* F6NaRh (No. 148), under biaxial strain of -2.4% in the (0001) plane: AM05 magnetic moment 0.25 μB/atom